Relaxed structures from a DFT study of interstitial Ag in HfZrO4 (P-1)

They can include metastable forms and reference structures, such as a clean host or a free molecule. Learned potentials proposed many of the starting structures, and made any amorphous part.

A periodic cell (AgHf12O48Zr12, charge +1), relaxed in r2SCAN with forces of up to 0.17 eV/Å left:
73
Lattice="-6.0065 5.1987 -5.2178 -6.0416 -5.2094 -5.2139 -3.3502 0.0228 10.493" pbc="T T T"
O -8.537 -0.871 -7.052
Zr -10.283 0.175 -6.726
Hf -7.405 -2.4 -6.345
Hf -7.21 2.844 -6.117
O -9.002 1.703 -6.002
O -10.911 -1.283 -5.31
O -6.343 -3.94 -5.149
O -11.368 1.27 -5.104
O -6.213 1.275 -5.056
O -8.112 -1.749 -4.415
O -8.063 3.451 -4.343
Hf -9.821 -2.826 -4.109
Hf -9.819 2.377 -4.121
Zr -12.03 -0.225 -3.676
Zr -6.944 -0.22 -3.686
O -8.652 0.877 -3.397
O -10.456 -1.364 -2.706
O -5.348 -1.366 -2.75
O -5.314 3.804 -2.671
O -5.851 -3.843 -2.498
O -5.809 1.327 -2.468
O -10.955 1.36 -2.472
O -7.644 -0.873 -1.777
O -12.743 -0.867 -1.735
O -2.446 -0.864 -1.738
O -7.602 4.333 -1.746
Zr -14.47 0.228 -1.476
Zr -9.371 0.224 -1.483
Zr -4.221 0.208 -1.496
Hf -6.47 -2.384 -1.08
Hf -6.442 2.793 -1.057
O -8.178 -3.468 -0.79
O -8.184 1.745 -0.773
O -3.063 1.753 -0.806
O -10.024 -1.295 -0.103
O -4.875 -1.296 -0.113
O -5.354 1.275 0.13
O -10.517 1.269 0.173
O -7.204 -1.737 0.806
O -7.178 3.457 0.846
O -12.294 -1.838 0.856
Hf -8.907 -2.815 1.103
Hf -8.882 2.398 1.128
Zr -11.164 -0.328 1.498
Zr -6.009 -0.222 1.513
Zr -0.868 -0.208 1.571
O -13.096 0.651 1.677
O -7.75 -4.324 1.828
O -7.735 0.875 1.817
O -2.611 0.87 1.813
Ag -11.856 2.335 2.198
O -9.579 -1.358 2.503
O -4.425 -1.357 2.513
O -9.498 3.881 2.571
O -10.066 -3.832 2.748
O -4.921 1.344 2.745
O -9.983 1.377 2.823
O -6.756 -0.895 3.382
Zr -8.439 0.22 3.735
Zr -3.329 0.216 3.729
Hf -5.579 -2.353 4.126
Hf -5.553 2.794 4.139
O -7.316 -3.415 4.438
O -7.273 1.727 4.466
O -9.198 -1.267 5.113
O -4.028 -1.29 5.162
O -9.045 3.971 5.234
O -4.441 1.279 5.351
O -6.494 -1.503 5.909
Hf -8.226 -2.775 6.239
Hf -7.998 2.376 6.405
Zr -5.086 -0.142 6.786
O -6.821 0.907 7.118

A periodic cell (AgHf12O48Zr12, charge +3), relaxed in r2SCAN with forces of up to 0.20 eV/Å left:
73
Lattice="-6.0065 5.1987 -5.2178 -6.0416 -5.2094 -5.2139 -3.3502 0.0228 10.493" pbc="T T T"
O -8.568 -0.861 -7.039
Zr -10.347 0.099 -6.704
Hf -7.445 -2.39 -6.361
O -8.952 1.703 -6.057
O -10.933 -1.312 -5.291
O -6.391 -3.978 -5.183
O -11.326 1.268 -5.117
O -6.169 1.27 -5.044
O -8.11 -1.776 -4.416
O -8.04 3.421 -4.399
Hf -4.999 -2.805 -4.309
Hf -9.838 -2.83 -4.089
Hf -9.83 2.425 -4.096
Zr -12.037 -0.221 -3.671
Zr -6.967 -0.218 -3.685
O -8.672 0.88 -3.453
O -5.367 -1.371 -2.751
O -10.454 -1.355 -2.695
O -5.301 3.837 -2.669
O -5.851 -3.862 -2.527
O -10.959 1.371 -2.466
O -5.815 1.352 -2.466
O -7.638 -0.855 -1.771
O -7.622 4.326 -1.75
O -2.462 -0.917 -1.736
O -12.739 -0.839 -1.739
Zr -14.462 0.237 -1.504
Zr -9.373 0.223 -1.492
Zr -4.309 0.246 -1.482
Hf -6.48 -2.389 -1.08
Hf -6.485 2.79 -1.04
O -8.18 -3.454 -0.787
O -3.083 1.724 -0.818
O -8.208 1.751 -0.764
O -10 -1.259 -0.082
O -4.862 -1.294 -0.117
O -5.381 1.267 0.147
O -10.521 1.303 0.181
O -7.174 -1.744 0.833
O -12.296 -1.72 0.884
O -7.2 3.461 0.856
Hf -8.896 -2.782 1.107
Hf -8.902 2.399 1.145
Zr -11.074 -0.238 1.546
Zr -6.011 -0.212 1.559
Zr -0.918 -0.228 1.571
O -7.762 -4.319 1.816
O -12.92 0.916 1.796
O -7.746 0.862 1.836
O -2.638 0.854 1.81
O -4.424 -1.362 2.533
O -9.567 -1.343 2.532
O -9.525 3.874 2.597
O -10.082 -3.829 2.736
Ag -12.365 2.609 2.668
O -10.017 1.384 2.815
O -4.928 1.363 2.76
O -6.708 -0.863 3.524
Zr -8.417 0.229 3.749
Zr -3.344 0.232 3.737
Hf -5.554 -2.414 4.163
Hf -5.544 2.838 4.154
Hf -10.382 2.819 4.375
O -7.345 -3.404 4.46
O -7.276 1.79 4.478
O -9.214 -1.259 5.109
O -4.055 -1.259 5.186
O -8.988 3.987 5.251
O -4.449 1.322 5.356
O -6.427 -1.702 6.123
Hf -7.937 2.399 6.427
Zr -5.033 -0.09 6.771
O -6.814 0.865 7.102

A periodic cell (AgHf12O48Zr12, charge -1), relaxed in r2SCAN with forces of up to 0.13 eV/Å left:
73
Lattice="-6.0065 5.1987 -5.2178 -6.0416 -5.2094 -5.2139 -3.3502 0.0228 10.493" pbc="T T T"
O -8.548 -0.912 -7.013
Zr -10.265 0.171 -6.687
Hf -7.473 -2.459 -6.313
Hf -7.362 2.808 -6.301
O -9.116 1.755 -6.04
O -10.916 -1.303 -5.286
O -6.419 1.323 -5.17
O -11.393 1.274 -5.064
O -6.265 -3.994 -5.046
O -8.164 -1.726 -4.387
O -8.146 3.493 -4.42
Hf -4.722 -2.976 -4.079
Hf -9.829 2.397 -4.111
Hf -9.825 -2.848 -4.026
Zr -12.049 -0.22 -3.673
Zr -6.901 -0.221 -3.722
Zr -6.904 4.925 -3.658
O -8.641 0.895 -3.409
O -5.374 -1.493 -2.677
O -10.459 -1.351 -2.67
O -5.341 3.79 -2.689
O -5.817 1.317 -2.454
O -10.948 1.368 -2.458
O -5.85 -3.928 -2.433
O -7.626 -0.875 -1.769
O -2.525 -0.851 -1.826
O -12.716 -0.812 -1.763
O -7.634 4.293 -1.732
Zr -9.345 0.217 -1.495
Zr -4.21 0.281 -1.5
Zr -14.448 0.192 -1.401
Hf -6.455 -2.393 -1.048
Hf -6.441 2.794 -1.043
O -8.174 1.747 -0.767
O -8.178 -3.454 -0.744
O -2.987 1.579 -0.53
O -9.993 -1.276 -0.081
O -4.899 -1.257 -0.073
O -10.47 1.251 0.124
O -5.383 1.295 0.175
O -12.38 -1.632 0.749
O -7.197 -1.731 0.855
O -7.2 3.456 0.863
Hf -8.901 -2.783 1.145
Hf -8.934 2.394 1.124
Zr -11.155 -0.232 1.534
Zr -6.017 -0.216 1.575
O -7.757 -4.331 1.829
O -7.773 0.865 1.82
O -12.944 0.77 1.864
O -2.588 0.893 1.933
O -9.604 -1.337 2.504
O -4.438 -1.346 2.555
O -9.504 3.861 2.585
O -10.113 1.395 2.727
O -9.942 -3.848 2.847
O -4.933 1.346 2.796
O -6.769 -0.891 3.5
Zr -8.549 0.263 3.719
Zr -3.326 0.23 3.782
Hf -5.556 -2.401 4.208
Hf -5.558 2.854 4.166
O -7.345 1.903 4.332
O -7.29 -3.457 4.498
O -9.286 -1.354 5.086
O -3.99 -1.245 5.185
O -9.141 3.928 5.186
O -4.455 1.331 5.41
Ag -7.417 -0.312 6.035
O -6.134 -2.004 6.219
Hf -7.964 2.336 6.344
Zr -4.984 -0.096 6.909
O -6.436 1.552 7.538

A periodic cell (AgHf12O48Zr12, charge -3), relaxed in r2SCAN with forces of up to 0.21 eV/Å left:
73
Lattice="-6.0065 5.1987 -5.2178 -6.0416 -5.2094 -5.2139 -3.3502 0.0228 10.493" pbc="T T T"
O -8.558 -0.857 -7.009
Zr -10.277 0.208 -6.703
Hf -7.603 -2.514 -6.374
Hf -7.323 2.791 -6.306
O -9.131 1.791 -6.054
O -10.913 -1.299 -5.297
O -6.477 1.294 -5.181
O -6.266 -4.039 -5.053
O -11.394 1.276 -5.066
O -8.209 -1.73 -4.418
O -8.14 3.496 -4.397
Hf -9.818 2.399 -4.117
Hf -9.837 -2.87 -4.019
Zr -6.853 -0.256 -3.776
Zr -12.048 -0.227 -3.674
O -8.639 0.893 -3.427
O -5.35 -1.49 -2.674
O -10.456 -1.358 -2.677
O -5.35 3.828 -2.671
O -5.824 1.341 -2.467
O -10.943 1.364 -2.467
O -5.871 -3.904 -2.434
O -7.627 -0.894 -1.795
O -12.703 -0.817 -1.768
O -2.411 -0.824 -1.777
O -7.641 4.288 -1.711
Zr -4.15 0.252 -1.6
Zr -9.334 0.213 -1.523
Zr -14.469 0.172 -1.402
Hf -6.449 -2.379 -1.055
Hf -6.431 2.785 -1.044
O -8.163 1.727 -0.768
O -8.167 -3.452 -0.724
O -2.969 1.456 -0.429
O -9.998 -1.272 -0.102
O -4.902 -1.252 -0.077
O -10.462 1.248 0.108
O -5.407 1.309 0.181
O -12.389 -1.601 0.737
O -7.2 -1.727 0.862
O -7.196 3.448 0.862
Hf -8.927 2.37 1.136
Hf -8.907 -2.789 1.15
Zr -11.166 -0.201 1.52
Zr -0.905 -0.261 1.567
Zr -6.024 -0.205 1.575
O -7.751 -4.342 1.82
O -12.975 0.79 1.843
O -7.785 0.853 1.839
O -2.581 0.913 1.997
O -9.644 -1.341 2.46
O -4.44 -1.346 2.551
O -9.396 3.785 2.637
O -10.156 1.374 2.706
O -4.95 1.342 2.799
O -9.912 -3.824 2.854
O -6.759 -0.881 3.507
Zr -8.612 0.19 3.76
Zr -3.336 0.229 3.814
Hf -5.571 -2.4 4.204
Hf -5.573 2.844 4.173
O -7.334 1.869 4.385
O -7.29 -3.475 4.453
O -9.355 -1.466 5.024
O -3.979 -1.267 5.191
O -9.123 3.896 5.224
O -4.461 1.341 5.407
Ag -7.337 -0.152 6.055
O -6.187 -2.022 6.155
Hf -8.082 -2.892 6.348
Hf -7.95 2.378 6.381
Zr -4.91 -0.117 6.917
O -6.41 1.783 7.708

A periodic cell (AgHf12O48Zr12, charge -2, atomic moments summing to 0.8 μB), relaxed in r2SCAN with forces of up to 0.22 eV/Å left:
73
Lattice="-6.0065 5.1987 -5.2178 -6.0416 -5.2094 -5.2139 -3.3502 0.0228 10.493" pbc="T T T"
O -8.505 -0.826 -6.984
Zr -10.21 0.275 -6.796
Hf -7.502 2.756 -6.364
Hf -7.369 -2.387 -6.323
O -9.029 1.584 -5.755
O -10.944 -1.247 -5.319
O -6.457 -3.873 -5.188
O -6.267 1.215 -5.076
O -11.433 1.313 -5.079
O -8.162 -1.711 -4.414
O -8.172 3.498 -4.416
Hf -9.856 -2.787 -4.139
Hf -9.829 2.369 -4.06
Zr -6.936 -0.257 -3.678
Zr -12.065 -0.202 -3.685
O -8.63 0.905 -3.302
O -5.37 -1.382 -2.704
O -10.474 -1.328 -2.7
O -5.386 3.723 -2.711
O -5.86 -3.861 -2.491
O -5.855 1.299 -2.46
O -10.978 1.357 -2.46
O -12.805 -0.89 -1.777
O -2.538 -0.859 -1.818
O -7.629 4.347 -1.799
O -7.666 -0.888 -1.747
Zr -9.378 0.237 -1.456
Zr -4.258 0.211 -1.503
Hf -6.466 -2.399 -1.073
Hf -6.459 2.833 -1.08
O -3.108 1.791 -0.852
O -8.208 -3.434 -0.798
O -8.179 1.759 -0.77
O -4.904 -1.275 -0.1
O -10.036 -1.243 -0.071
O -5.384 1.3 0.123
O -10.519 1.371 0.144
O -7.23 -1.728 0.835
Ag -13.446 -0.221 0.8
O -7.209 3.491 0.817
O -12.201 -1.99 0.948
Hf -8.969 -2.784 1.103
Hf -8.916 2.422 1.115
Zr -6.04 -0.195 1.516
Zr -0.883 -0.202 1.456
Zr -11.057 -0.073 1.682
O -7.807 -4.315 1.785
O -7.742 0.898 1.799
O -2.639 0.908 1.771
O -12.442 1.676 2.339
O -4.448 -1.329 2.517
O -9.621 3.878 2.461
O -9.51 -1.338 2.578
O -10.153 -3.791 2.696
O -4.936 1.396 2.729
O -9.926 1.384 2.825
O -6.701 -0.779 3.419
Zr -8.585 -4.951 3.699
Zr -3.334 0.245 3.691
Zr -8.449 0.21 3.782
Hf -5.59 -2.333 4.139
Hf -5.561 2.827 4.178
O -7.373 -3.272 4.307
O -7.291 1.761 4.455
O -3.983 -1.238 5.103
O -9.298 3.832 5.053
O -9.163 -1.264 5.179
O -4.461 1.278 5.309
O -6.376 -1.573 5.923
Hf -7.984 -2.827 6.326
Hf -8.078 2.292 6.363
Zr -5.147 -0.191 6.721
O -6.944 0.811 7.049

A periodic cell (AgHf12O48Zr12, atomic moments summing to 0.8 μB), relaxed in r2SCAN with forces of up to 0.13 eV/Å left:
73
Lattice="-6.0065 5.1987 -5.2178 -6.0416 -5.2094 -5.2139 -3.3502 0.0228 10.493" pbc="T T T"
O -8.534 -0.854 -7.039
Zr -10.291 0.184 -6.725
Hf -7.409 -2.402 -6.353
Hf -7.224 2.824 -6.171
O -9.021 1.707 -6.007
O -10.917 -1.277 -5.303
O -6.348 -3.94 -5.146
O -11.377 1.27 -5.103
O -6.212 1.273 -5.053
O -8.112 -1.752 -4.403
O -8.06 3.433 -4.349
Hf -9.822 -2.823 -4.107
Hf -9.816 2.378 -4.127
Zr -12.036 -0.227 -3.664
Zr -6.941 -0.214 -3.688
O -8.656 0.871 -3.401
O -10.445 -1.366 -2.701
O -5.349 -1.36 -2.748
O -5.314 3.81 -2.666
O -5.861 -3.843 -2.5
O -5.828 1.34 -2.466
O -10.953 1.365 -2.478
O -7.64 -0.868 -1.772
O -12.711 -0.853 -1.712
O -2.423 -0.783 -1.669
O -7.608 4.332 -1.749
Zr -14.479 0.215 -1.464
Zr -9.373 0.224 -1.482
Zr -4.219 0.218 -1.499
Hf -6.475 -2.389 -1.082
Hf -6.453 2.796 -1.047
O -8.181 -3.473 -0.799
O -8.189 1.748 -0.771
O -3.082 1.791 -0.81
O -10.016 -1.3 -0.097
O -4.878 -1.296 -0.119
O -5.353 1.28 0.125
O -10.514 1.249 0.15
O -7.211 -1.747 0.795
O -12.288 -1.834 0.876
O -7.184 3.46 0.851
Hf -8.919 -2.835 1.107
Hf -8.908 2.401 1.149
Zr -11.15 -0.317 1.517
Zr -6.016 -0.225 1.495
Zr -0.878 -0.223 1.56
O -13.093 0.671 1.687
O -7.743 -4.323 1.831
O -7.716 0.879 1.806
O -2.621 0.861 1.801
Ag -11.843 2.363 2.13
O -9.578 -1.375 2.505
O -4.417 -1.354 2.505
O -9.387 3.886 2.615
O -4.925 1.345 2.744
O -10.058 -3.835 2.755
O -9.914 1.32 2.832
O -6.753 -0.917 3.332
Zr -3.343 0.211 3.733
Zr -8.411 0.207 3.752
Hf -5.585 -2.35 4.126
Hf -5.542 2.79 4.155
O -7.312 -3.419 4.441
O -7.263 1.733 4.475
O -9.225 -1.269 5.109
O -4.028 -1.305 5.149
O -9.047 3.964 5.243
O -4.439 1.262 5.352
O -6.582 -1.445 5.829
Hf -8.226 -2.763 6.231
Hf -8.002 2.377 6.409
Zr -5.097 -0.207 6.827
O -6.837 0.903 7.123

A periodic cell (AgHf12O48Zr12, charge +2, atomic moments summing to 0.9 μB), relaxed in r2SCAN with forces of up to 0.23 eV/Å left:
73
Lattice="-6.0065 5.1987 -5.2178 -6.0416 -5.2094 -5.2139 -3.3502 0.0228 10.493" pbc="T T T"
O -8.562 -0.861 -7.038
Zr -10.325 0.131 -6.712
Hf -7.432 -2.385 -6.361
Hf -7.085 2.798 -6.112
O -8.95 1.661 -5.962
O -10.928 -1.297 -5.292
O -6.378 -3.97 -5.179
O -11.348 1.272 -5.111
O -6.176 1.27 -5.041
O -8.106 -1.764 -4.409
O -8.037 3.42 -4.358
Hf -9.833 -2.82 -4.09
Hf -9.819 2.397 -4.093
Zr -12.04 -0.221 -3.671
Zr -6.952 -0.22 -3.674
O -8.657 0.876 -3.405
O -5.357 -1.37 -2.751
O -10.455 -1.354 -2.693
O -5.301 3.831 -2.668
O -5.857 -3.854 -2.52
O -5.807 1.349 -2.459
O -10.959 1.365 -2.467
O -7.634 -0.858 -1.761
O -12.748 -0.848 -1.738
O -2.41 -0.826 -1.682
O -7.61 4.338 -1.74
Zr -14.478 0.23 -1.506
Zr -9.373 0.226 -1.481
Zr -4.266 0.241 -1.475
Hf -6.475 -2.389 -1.078
Hf -6.47 2.795 -1.042
O -8.189 -3.445 -0.792
O -8.199 1.754 -0.764
O -3.088 1.764 -0.814
O -10.012 -1.261 -0.082
O -4.859 -1.297 -0.113
O -5.369 1.27 0.148
O -10.524 1.306 0.179
O -7.183 -1.745 0.83
O -12.293 -1.757 0.88
O -7.193 3.454 0.858
Hf -8.912 -2.786 1.108
Hf -8.907 2.399 1.144
Zr -11.116 -0.233 1.541
Zr -6.009 -0.217 1.547
Zr -0.903 -0.22 1.572
O -12.973 0.832 1.745
O -7.772 -4.33 1.806
O -7.748 0.867 1.827
O -2.633 0.859 1.805
O -4.422 -1.356 2.532
O -9.574 -1.339 2.525
O -9.524 3.863 2.587
O -10.08 -3.822 2.734
Ag -12.366 2.612 2.668
O -10.025 1.38 2.816
O -4.927 1.362 2.759
O -6.724 -0.866 3.472
Zr -8.43 0.229 3.74
Zr -3.341 0.231 3.737
Hf -5.563 -2.387 4.159
Hf -5.549 2.829 4.156
O -7.345 -3.409 4.423
O -7.277 1.775 4.474
O -9.206 -1.26 5.107
O -4.033 -1.263 5.178
O -9.003 3.98 5.246
O -4.454 1.306 5.358
O -6.431 -1.652 6.027
Hf -8.296 -2.787 6.179
Hf -7.95 2.395 6.426
Zr -5.056 -0.122 6.779
O -6.82 0.87 7.103

A periodic cell (AgHf12O48Zr12, charge +3), relaxed in r2SCAN with forces of up to 0.19 eV/Å left:
73
Lattice="-6.0065 5.1987 -5.2178 -6.0416 -5.2094 -5.2139 -3.3502 0.0228 10.493" pbc="T T T"
O -8.535 -0.857 -7.006
Zr -10.281 0.216 -6.687
Hf -7.43 -2.415 -6.271
Hf -7.394 2.804 -6.237
O -9.108 1.755 -6.001
O -10.93 -1.293 -5.3
O -6.287 -3.935 -5.07
O -11.411 1.268 -5.063
O -6.288 1.273 -5.139
O -8.129 -1.78 -4.387
O -8.115 3.446 -4.362
Hf -4.79 -2.856 -4.091
Hf -9.859 -2.824 -4.107
Hf -9.84 2.373 -4.092
Hf -4.788 2.479 -4.097
Zr -12.059 -0.242 -3.676
Zr -6.953 -0.234 -3.692
O -8.661 0.852 -3.41
O -10.461 -1.387 -2.686
O -5.311 -1.347 -2.722
O -5.345 3.864 -2.684
O -5.872 -3.839 -2.459
O -10.955 1.318 -2.464
O -5.78 1.352 -2.504
O -7.612 -0.874 -1.758
O -2.463 -0.843 -1.765
O -12.739 -0.892 -1.712
O -7.637 4.332 -1.739
Zr -9.345 0.187 -1.488
Zr -4.268 0.175 -1.476
Zr -14.413 0.227 -1.374
Hf -6.459 2.81 -1.056
Hf -6.474 -2.401 -1.039
O -8.205 -3.444 -0.759
O -8.184 1.738 -0.788
O -3.089 1.73 -0.831
O -10.047 -1.289 -0.075
O -4.901 -1.273 -0.072
O -10.514 1.265 0.123
O -5.391 1.258 0.142
O -12.416 -1.767 0.834
O -7.201 -1.745 0.9
O -7.19 3.428 0.852
Hf -8.903 -2.808 1.126
Hf -8.906 2.38 1.087
Zr -11.276 -0.231 1.504
Zr -6.023 -0.189 1.546
Zr -0.947 -0.201 1.558
O -7.829 0.83 1.833
O -12.951 0.887 1.841
O -2.679 0.86 1.828
O -7.8 -4.369 1.859
O -9.666 -1.358 2.497
O -4.511 -1.368 2.573
O -9.44 3.798 2.641
O -10.21 1.409 2.703
O -4.981 1.33 2.793
O -10.017 -3.844 2.851
O -6.865 -0.909 3.53
Zr -8.827 0.207 3.562
Zr -3.338 0.219 3.762
Hf -5.503 -2.494 4.167
Hf -5.501 2.84 4.161
O -7.332 1.706 4.423
O -7.268 -3.436 4.513
O -9.186 -1.26 5.14
O -4.003 -1.286 5.208
O -9.135 3.941 5.221
Ag -6.819 0.001 5.284
O -4.455 1.27 5.423
O -6.309 -1.703 6.14
Zr -4.817 -0.197 6.997
O -6.777 0.916 7.033

A periodic cell (AgHf12O48Zr12, charge +2, atomic moments summing to 0.9 μB), relaxed in r2SCAN with forces of up to 0.17 eV/Å left:
73
Lattice="-6.0065 5.1987 -5.2178 -6.0416 -5.2094 -5.2139 -3.3502 0.0228 10.493" pbc="T T T"
O -8.52 -0.899 -7.008
Zr -10.242 0.183 -6.732
Hf -7.351 -2.426 -6.332
Hf -7.327 2.777 -6.326
O -9.057 1.722 -6.041
O -10.893 -1.318 -5.288
O -6.28 -3.969 -5.132
O -11.359 1.235 -5.072
O -6.255 1.245 -5.122
O -8.087 -1.799 -4.42
O -8.073 3.431 -4.425
Hf -9.807 -2.851 -4.181
Hf -9.772 2.364 -4.158
Zr -6.91 -0.257 -3.733
Zr -11.772 -0.238 -3.495
O -8.653 0.821 -3.423
O -5.321 -1.405 -2.748
O -5.341 3.811 -2.705
O -10.343 -1.43 -2.635
O -5.866 -3.901 -2.486
O -5.805 1.311 -2.523
O -10.881 1.332 -2.427
O -7.581 -0.878 -1.774
O -2.472 -0.904 -1.823
O -7.718 4.219 -1.836
O -12.715 -0.864 -1.732
Zr -4.208 0.167 -1.551
Zr -14.509 0.188 -1.476
Zr -9.28 0.208 -1.441
Hf -6.433 -2.402 -1.122
Hf -6.378 2.709 -1.095
O -8.275 -3.429 -0.902
O -3.04 1.719 -0.85
O -8.13 1.735 -0.761
O -10.027 -1.287 -0.053
O -4.9 -1.317 -0.143
Ag -7.665 5.19 -0.004
O -5.362 1.236 0.063
O -10.484 1.265 0.154
O -7.253 -1.788 0.773
O -12.347 -1.772 0.862
O -7.115 3.388 0.908
Hf -9.004 -2.762 1.113
Hf -8.953 2.352 1.132
Zr -6.104 -0.26 1.451
Zr -0.876 -0.243 1.488
Zr -11.177 -0.219 1.562
O -2.67 0.806 1.745
O -7.661 -4.269 1.85
O -7.8 0.83 1.786
O -12.913 0.851 1.834
O -4.502 -1.383 2.437
O -9.578 -1.363 2.532
O -9.516 3.851 2.499
O -5.04 1.378 2.648
O -10.045 -3.863 2.721
O -10.063 1.355 2.758
O -6.732 -0.874 3.434
Zr -3.615 0.179 3.507
Zr -8.474 0.206 3.744
Hf -5.614 -2.417 4.168
Hf -5.574 2.796 4.195
O -7.313 -3.484 4.435
O -7.296 1.745 4.433
O -9.129 -1.297 5.133
O -4.028 -1.291 5.083
O -9.104 3.916 5.146
O -4.489 1.262 5.305
O -6.328 -1.776 6.054
Hf -8.059 -2.829 6.338
Hf -8.034 2.374 6.344
Zr -5.144 -0.238 6.743
O -6.864 0.845 7.019

A periodic cell (AgHf12O48Zr12, charge +1), relaxed in r2SCAN with forces of up to 0.17 eV/Å left:
73
Lattice="-6.0065 5.1987 -5.2178 -6.0416 -5.2094 -5.2139 -3.3502 0.0228 10.493" pbc="T T T"
O -8.538 -0.912 -7.013
Zr -10.269 0.181 -6.688
Hf -7.396 -2.412 -6.278
Hf -7.379 2.809 -6.286
O -9.095 1.737 -6.022
O -10.932 -1.303 -5.303
O -6.27 -3.941 -5.062
O -11.401 1.269 -5.068
O -6.316 1.295 -5.14
O -8.134 -1.75 -4.388
O -8.122 3.459 -4.399
Hf -4.702 -2.931 -4.062
Hf -9.853 -2.825 -4.082
Hf -9.84 2.384 -4.105
Zr -12.064 -0.23 -3.674
Zr -6.96 -0.222 -3.693
O -8.671 0.865 -3.416
O -10.478 -1.364 -2.689
O -5.319 -1.379 -2.722
O -5.345 3.834 -2.699
O -5.844 -3.867 -2.451
O -5.809 1.334 -2.5
O -10.971 1.357 -2.461
O -7.636 -0.88 -1.775
O -2.496 -0.847 -1.775
O -7.638 4.321 -1.76
O -12.759 -0.869 -1.746
Zr -9.382 0.202 -1.494
Zr -4.242 0.244 -1.467
Zr -14.456 0.227 -1.417
Hf -6.469 -2.389 -1.059
Hf -6.468 2.804 -1.067
O -8.189 -3.459 -0.766
O -8.191 1.744 -0.8
O -3.035 1.709 -0.721
O -10.045 -1.298 -0.088
O -4.901 -1.276 -0.08
O -10.496 1.249 0.114
O -5.38 1.274 0.143
O -12.401 -1.713 0.804
O -7.22 -1.729 0.832
O -7.216 3.462 0.825
Hf -8.921 -2.802 1.119
Hf -8.947 2.406 1.075
Zr -11.198 -0.244 1.52
Zr -0.929 -0.226 1.545
Zr -6.022 -0.227 1.562
O -7.78 -4.327 1.846
O -7.784 0.883 1.779
O -2.637 0.883 1.841
O -12.948 0.779 1.855
O -4.458 -1.357 2.545
O -9.611 -1.343 2.501
O -9.489 3.845 2.588
O -10.145 1.403 2.701
O -10.028 -3.838 2.826
O -4.952 1.347 2.768
O -6.807 -0.894 3.468
Zr -8.62 0.268 3.573
Zr -3.346 0.234 3.747
Hf -5.562 -2.409 4.178
Hf -5.575 2.809 4.164
O -7.332 1.751 4.425
O -7.296 -3.44 4.508
O -9.205 -1.254 5.124
O -4 -1.26 5.161
O -9.143 3.946 5.186
O -4.462 1.288 5.4
Ag -7.354 -0.26 5.774
O -6.14 -1.959 6.239
Hf -8.082 2.46 6.355
Zr -4.951 -0.177 6.903
O -6.701 1.129 7.232

A periodic cell (AgHf12O48Zr12, charge -1), relaxed in r2SCAN with forces of up to 0.11 eV/Å left:
73
Lattice="-6.0065 5.1987 -5.2178 -6.0416 -5.2094 -5.2139 -3.3502 0.0228 10.493" pbc="T T T"
O -8.538 -0.887 -6.978
Zr -10.28 0.187 -6.699
Hf -7.388 -2.406 -6.252
Hf -7.368 2.803 -6.312
O -9.055 1.69 -6.013
O -10.948 -1.334 -5.298
O -6.284 -3.928 -5.085
O -11.365 1.219 -5.077
O -6.263 1.272 -5.094
O -8.138 3.47 -4.482
O -8.128 -1.728 -4.359
Hf -9.82 2.331 -4.111
Hf -9.851 -2.822 -4.036
Zr -6.918 -0.223 -3.654
Zr -12.112 -0.293 -3.597
O -8.603 0.907 -3.346
O -5.334 -1.365 -2.693
O -5.301 3.858 -2.719
O -10.293 -1.318 -2.584
O -5.851 -3.872 -2.464
O -10.944 1.34 -2.452
O -5.83 1.373 -2.461
O -7.689 4.154 -2.018
O -2.529 -0.882 -1.786
O -7.595 -0.863 -1.705
O -12.694 -0.705 -1.539
Zr -4.253 0.212 -1.474
Zr -14.504 0.248 -1.421
Zr -9.368 0.216 -1.447
Hf -6.465 -2.43 -1.05
Hf -6.485 2.87 -1.058
Hf -11.539 -2.36 -0.961
O -3.054 1.731 -0.752
O -8.172 -3.491 -0.72
O -8.155 1.756 -0.704
O -4.894 -1.346 -0.099
O -9.987 -1.254 0.019
O -5.33 1.164 0.149
O -10.557 1.29 0.145
O -7.634 4.07 0.405
O -12.336 -1.765 0.922
O -7.173 -1.844 0.874
Hf -9.071 2.499 1.026
Hf -8.949 -2.831 1.199
Zr -6.014 -0.358 1.537
Zr -0.909 -0.249 1.469
Zr -11.157 -0.216 1.605
O -7.968 0.613 1.721
O -2.564 0.9 1.843
O -12.9 0.871 1.861
O -7.761 -4.252 1.97
Ag -6.673 2.296 1.967
O -4.459 -1.41 2.507
O -9.585 3.894 2.534
O -9.6 -1.38 2.613
O -10.124 -3.84 2.824
O -10.09 1.388 2.771
O -4.762 1.271 2.878
O -6.765 -0.86 3.472
Zr -8.514 0.207 3.761
Zr -3.228 0.162 3.802
Hf -5.641 -2.408 4.148
O -7.369 -3.382 4.501
O -7.259 1.72 4.488
O -4.157 -1.281 5.114
O -9.158 -1.255 5.2
O -9.124 3.915 5.153
O -4.444 1.296 5.452
O -6.359 -1.731 6.113
Hf -8.06 -2.801 6.398
Hf -8.045 2.401 6.372
Zr -5.182 -0.184 6.797
O -6.894 0.895 7.099
